{"formula": "K1 O3 Ru1", "sg": "R-3", "case": "+4.5% equibiaxial strain in (0001), other strain components zero", "xc": "PBEsol", "calculated band gap E_g [eV]": 0.00}